formula & system & method & remark & electron Schottky barrier height with polarization pointing away from the interface [eV] & electron injection barrier at the electrode to which the polarization points [eV] & hole Schottky barrier height with polarization pointing away from the interface [eV] & p-type SBH (polarization into the interface) [eV] \\
\hline
a shorted capacitor of wurtzite Al0.67Sc0.33N (0001) between Ti-ended TiC(111) electrodes & 8 cation planes thick, ordered alloy with zigzag chains of the rarer cation, rock-salt TiC strained to fit the film, abrupt single-domain model & PBEsol on r2SCAN+rVV10 geometries & the same calculation in HSE06 missed its lab check; the electrode is strained by up to 7.1%; a band edge is near the Fermi level in r2SCAN+rVV10, so carriers may spill into the film & 0.48 & 0.11 & 2.24 & 2.61 \\
short-circuited Mo(110)/Hf$_{0.5}$Zr$_{0.5}$O$_{2}$(001)/Mo(110) capacitor with a polar Pca2_1 film & 6 cation planes thick, ordered alloy, bcc Mo strained to fit the film, abrupt single-domain model, polarization counted from cubic fluorite & PBEsol with a finer k-mesh on r2SCAN+rVV10 geometries & the same calculation in HSE06 missed its lab check; the film is so thin that its interfaces distort its middle & 1.33 & 1.19 & 2.73 & 2.87 \\
wurtzite Al$_{0.67}$Sc$_{0.33}$N(0001) capacitor with short-circuited Mo(110) electrodes & 8 cation planes thick, ordered alloy with zigzag chains of the rarer cation, bcc Mo strained to fit the film, abrupt single-domain model, with 2/3 N added for each outermost cation at its top interface, polarized toward the top interface & PBEsol with a finer k-mesh on r2SCAN+rVV10 geometries & the same calculation in HSE06 missed its lab check & 0.83 & 1.35 & 2.04 & 1.52 \\
a shorted capacitor of polar (Pca21) HfO2 (111) between Pt(111) electrodes & 6 cation planes thick, fcc Pt strained to fit the film, abrupt single-domain model, polarization counted from cubic fluorite & LDA on r2SCAN+rVV10 geometries & the same calculation in HSE06 missed its lab check; an electrode reconstructed & 2.28 & 2.38 & 2.01 & 1.91 \\
short-circuited metal-insulator-metal stack of hexagonal wurtzite AlN(0001) with IrO$_{2}$-terminated SrIrO$_{3}$(001) on both sides & 8 cation planes thick, cubic perovskite SrIrO3 strained to fit the film, single domain & spin-polarized r2SCAN+rVV10 on geometries relaxed without spin & the same calculation in HSE06 missed its lab check; an electrode reconstructed; an interface reacted & 3.42 & 2.99 & 1.49 & 1.92 \\
a shorted capacitor of polar (Pca21) Hf0.5Zr0.5O2 (111) between Ru(0001) electrodes & 6 cation planes thick, ordered alloy, at +2% biaxial strain, hcp Ru strained to fit the film, abrupt single-domain model, polarization counted from cubic fluorite & PBEsol with a finer k-mesh on r2SCAN+rVV10 geometries & the same calculation in HSE06 missed its lab check & 1.58 & 1.75 & 2.37 & 2.21 \\
ferroelectric t-BaTiO$_{3}$(001) (P4mm) between (001)-oriented platinum plates with no voltage across them & 17 cation planes thick, ending in BaO, at -1% biaxial strain, fcc Pt strained to fit the film, abrupt single-domain model & PBEsol with a finer k-mesh on r2SCAN+rVV10 geometries & the same calculation in HSE06 missed its lab check & 0.37 & 0.82 & 1.48 & 1.03 \\
ferroelectric t-PbTiO$_{3}$(001) (P4mm) between (001)-oriented platinum plates with no voltage across them & 13 cation planes thick, ending in PbO, fcc Pt strained to fit the film, abrupt single-domain model & r2SCAN+rVV10 & the same calculation in HSE06 missed its lab check & 1.27 & 0.92 & 0.77 & 1.12 \\
P4mm BaTiO$_{3}$(001) ferroelectric capacitor with RuO$_{2}$-terminated SrRuO$_{3}$(001) top and bottom electrodes in short circuit & 17 cation planes thick, ending in BaO, at -3% biaxial strain, cubic perovskite SrRuO3 strained to fit the film, abrupt single-domain model & HSE06 band edges on the r2SCAN+rVV10 line-up & this method missed its lab check; sensitive to the k-mesh; sensitive to spin; carriers spilled into the film in r2SCAN+rVV10, so barriers and fields reflect a pinned band edge, not the interface & 1.73 & 0.29 & 1.70 & 3.14 \\
short-circuited W(110)/Hf$_{0.5}$Zr$_{0.5}$O$_{2}$(001)/W(110) capacitor with a polar Pca2_1 film & 8 cation planes thick, ordered alloy, bcc W strained to fit the film, abrupt single-domain model, polarization counted from cubic fluorite, with 1/2 O added for each outermost cation at its top interface, polarized toward the top interface & TASK on r2SCAN+rVV10 geometries & the same calculation in HSE06 missed its lab check & 1.84 & 1.73 & 3.50 & 3.62 \\
a shorted capacitor of polar (Pca21) Hf0.5Zr0.5O2 (001) between Ti-ended TiN(111) electrodes & 8 cation planes thick, ordered alloy, rock-salt TiN strained to fit the film, abrupt single-domain model, polarization counted from cubic fluorite, with Ti in place of all the outermost cations at its top interface, polarized away from the top interface & spin-polarized r2SCAN+rVV10 on geometries relaxed without spin & the same calculation in HSE06 missed its lab check; the film became distorted at an interface & 1.29 & 0.47 & 3.29 & 4.10 \\
ferroelectric t-BaTiO$_{3}$(001) (P4mm) between (001)-oriented gold plates with no voltage across them & 16 cation planes thick, ending in TiO2 below and BaO above, fcc Au strained to fit the film, abrupt single-domain model, polarized toward the top interface, reached by spontaneous reversal from the opposite polarity & PBEsol with a finer k-mesh on r2SCAN+rVV10 geometries & the same calculation in HSE06 missed its lab check; sensitive to the k-mesh; a band edge is near the Fermi level in r2SCAN+rVV10, so carriers may spill into the film & 0.24 & 0.43 & 1.59 & 1.40 \\
polar o-phase (Pca21) Hf$_{0.5}$Zr$_{0.5}$O$_{2}$(001) capacitor with VO$_{2}$-terminated SrVO$_{3}$(001) top and bottom electrodes shorted together & 8 cation planes thick, ordered alloy, cubic perovskite SrVO3 strained to fit the film, abrupt single-domain model, polarization counted from cubic fluorite & HSE06 band edges on the r2SCAN+rVV10 line-up & this method missed its lab check; the electrode is strained by up to 6.8%; an electrode reconstructed; sensitive to spin & 3.08 & 3.14 & 2.69 & 2.63 \\
(0001)-oriented wurtzite-type Ga$_{0.67}$Sc$_{0.33}$N between N-terminated WN(0001) electrodes at zero bias & 8 cation planes thick, ordered alloy with zigzag chains of the rarer cation, NiAs-type WN strained to fit the film, abrupt single-domain model & PBEsol on r2SCAN+rVV10 geometries & the same calculation in HSE06 missed its lab check; an electrode reconstructed & 2.55 & 2.11 & 0.45 & 0.90 \\
shorted capacitor of wurtzite Al0.67Sc0.33N (0001) on Pt(111) and under Ti-ended TiN(111) & 8 cation planes thick, ordered alloy with zigzag chains of the rarer cation, fcc Pt and rock-salt TiN strained to fit the film, abrupt single-domain model, polarized toward the top interface & PBEsol on r2SCAN+rVV10 geometries & the same calculation in HSE06 missed its lab check; the top electrode is strained by up to 5.6% & 1.57 & 1.43 & 1.24 & 1.38 \\
Pca2_1 Hf$_{0.5}$Zr$_{0.5}$O$_{2}$(001) ferroelectric capacitor with Si-terminated CoSi$_{2}$(001) electrodes under short-circuit boundary conditions & 8 cation planes thick, ordered alloy, fluorite-type CoSi2 strained to fit the film, abrupt single-domain model, polarization counted from cubic fluorite, with 1 O removed for each outermost cation at its top interface, polarized away from the top interface & PBEsol on r2SCAN+rVV10 geometries & the same calculation in HSE06 missed its lab check; the electrode is strained by up to 5.1% & 1.30 & 1.31 & 2.74 & 2.73 \\